Calculations on the band of the antisymmetric Mo-Cl stretch of Cl bonded to Mo (mixed with the skeletal bend at Mo bonded to four Cl and two O; skeletal bend at Si bonded to four O; 2 modes per cell) at the reacting site before the step O-H* + O-MoCl4* → (O)2MoCl3* + HCl (earlier: MoCl5 binds at O-H and loses Cl as HCl) on amorphous SiO2 with 4.1 OH per nm² (1.5 nm² cell) with rev-vdW-DF2 (remark: one small patch, and a learned potential made the glass) yield a d_avg of the bonds involved in the stretching mode of 2.358 Å.
With HSE06-D3(BJ), we obtain for the band of the symmetric C-H stretch of CH3 bonded to Si (3 modes per cell) at the reacting site after the step O-H* + SiMe3Cl → O-SiMe3* + HCl on hydroxylated alpha-Al2O3 (0001) carrying 15.3 × 10¹⁴ bridging OH/cm² (1.4 nm² cell) (remark: the product may have lower forms) a d_avg of the bonds involved in the stretching mode of 1.094 Å.
Calculations on the band of the P-H stretch of PH2 bonded to Si (2 modes per cell) at the reacting site after the step PH3(g) → PH2* + H* (at the two atoms of one dimer (bare Si and bare Si)) on Si(001)-2×1 surface without adsorbates (2.4 nm² cell) with r2SCAN+rVV10 (remark: the product may have lower forms) yield a d_avg of the bonds involved in the stretching mode of 1.425 Å and a Cartesian spring constant between the bonded atoms along the internuclear axis of 19.3 eV/Å².
With r2SCAN+rVV10, we obtain for the band of the N-H stretch of NH bonded to two Si (one mode per cell) at the reacting site after the step N-HfCl3* + NH3 → N-HfCl2(NH2)* + HCl (earlier: HfCl4 binds at N-H and loses Cl as HCl) on β-Si3N4(0001) covered with NH2 (6.0 nm⁻²) and NH (6.0 nm⁻²) (1.5 nm² cell) (remark: the product may have lower forms) a d_avg of the bonds involved in the stretching mode of 1.017 Å and a Cartesian spring constant between the bonded atoms along the internuclear axis of 39.8 eV/Å².
With rev-vdW-DF2, we obtain for the band of the Al-Cl stretch of Cl bonded to Al (one mode per cell) at the reacting site after the step AlCl3 → AlCl2* + Cl* on uncovered (0001) face of ruthenium (1.0 nm² cell) (remark: the product may have lower forms) a d_avg of the bonds involved in the stretching mode of 2.111 Å.